DFT results

We ran BEEF-vdW on neutral Va<sub>Sb</sub> in LaPt<sub>5</sub>Sb in #2 (calculated in a cell of 42 atoms) and found that its mean density of states in a window of roughly ±0.4 eV centred on E<sub>F</sub> is 0.609 states/eV per atom.
When Cl<sub>S</sub> in NaCl-type lutetium monosulfide (25% Cl-doped) is calculated with optB88-vdW, the mean density of states in a window of roughly ±0.4 eV centred on E<sub>F</sub> is 0.477 states/eV per atom.
When C substituting for N (site 1 of 8) in W5Cr3N8 in P3m1 (12.5% C) is calculated with AM05, the mean density of states in a window of roughly ±0.4 eV centred on E<sub>F</sub> is 0.571 states/eV per atom, the near-E<sub>F</sub> spin polarization is 19.95 %, the total magnetization of the cell is 4.971 μB and the largest local spin magnetic moment μ<sub>spin</sub> is 1.806 μB.
When Zn<sub>Al</sub> in Nb<sub>6</sub>PtAl in #200 (1-in-4 replacement) is calculated with DFT (PBEsol), the mean density of states in a window of roughly ±0.4 eV centred on E<sub>F</sub> is 1.141 states/eV per atom.
When BaSrCa2Pt in P2/m is calculated with hybrid DFT (HSE06), the mean density of states in a window of roughly ±0.4 eV centred on E<sub>F</sub> is 0.659 states/eV per atom.
When W<sub>Mo</sub> in Y<sub>2</sub>Mo<sub>2</sub>O<sub>7</sub> pyrochlore (1-in-8 replacement) is calculated with DFT (PBEsol), the mean density of states in a window of roughly ±0.4 eV centred on E<sub>F</sub> is 0.309 states/eV per atom, the near-E<sub>F</sub> spin polarization is 78.10 %, the total magnetization of the cell is 15.99 μB and the largest local spin magnetic moment μ<sub>spin</sub> is 1.367 μB.
When LaIrCoSi<sub>2</sub> in #119 is calculated with DFT (PBEsol), the mean density of states in a window of roughly ±0.4 eV centred on E<sub>F</sub> is 0.574 states/eV per atom.
We ran DFT (r2SCAN) on neutral Va<sub>Co</sub> (site 2 of 3) in Ru<sub>3</sub>Co<sub>3</sub>Ge<sub>2</sub>Si<sub>4</sub> in #38 (calculated in a cell of 36 atoms) and found that its mean density of states in a window of roughly ±0.4 eV centred on E<sub>F</sub> is 0.314 states/eV per atom, its near-E<sub>F</sub> spin polarization is 31.15 %, its total magnetization of the cell is 5.658 μB and its largest local spin magnetic moment μ<sub>spin</sub> is 1.119 μB.